* Ta [Im-3m], in shear on (110) along [1-10], other stresses relaxed: r2SCAN meta-GGA Ta–Ta distance for the most elongated Ta–Ta neighbor pair under 10.5% shear strain 3.476 angstrom, Ta–Ta distance for the most elongated Ta–Ta neighbor pair under 11.2% shear strain 3.483 angstrom, Ta–Ta distance for the most elongated Ta–Ta neighbor pair under 11.8% shear strain 3.488 angstrom, Ta–Ta distance for the most elongated Ta–Ta neighbor pair under 14% shear strain 3.517 angstrom